Formula & System & Functional & R(Si-O) in the transition-state geometry, new bond [Å] & R(H-O) in the transition-state geometry, new bond [Å] & Transition-state interatomic distance of the Si–H bond broken in the reaction [Å] & Lower bound on ν_imag at the transition state [cm^-1] \\
\hline
hydroxylated α-cristobalite SiO2(101) with 4.9 single silanols per nm² & reaction O-SiH2I* + O3 → O-SiHI(OOOH)* (oxidant's insertion; following O-H* + SiH2I2 → O-SiH2I* + HI; the grafted Si is bonded to one O of the surface), 1.63 nm² surface cell & r²SCAN+rVV10 & 3.86 & 1.36 & 1.64 & 733 \\